DFT results

[PBE+D3] LiC in Immm, +1.2% biaxial strain in the (001) plane: energy relative to the unstrained cell = 1.209 meV/atom, mean in-plane stress, positive in tension = 1.486 GPa
[DFT (PBE)] anatase TiO2 in I41/amd, -1.5% uniaxial strain along [001]: energy relative to the unstrained cell = 0.979 meV/atom, uniaxial stress, positive in tension = -1.628 GPa
[PET-OMAD-S (machine-learned potential)] LaSb₂As₃ in P-6m2, (10-10) in-plane biaxial strain of +1.5%: energy relative to the unstrained cell = 2.645 meV/atom, mean in-plane stress, positive in tension = 1.093 GPa
[MEAM (force field)] MnFe₂Co in P2/m, (001) in-plane biaxial strain of -1%: energy relative to the unstrained cell = 2.320 meV/atom, mean in-plane stress, positive in tension = -3.228 GPa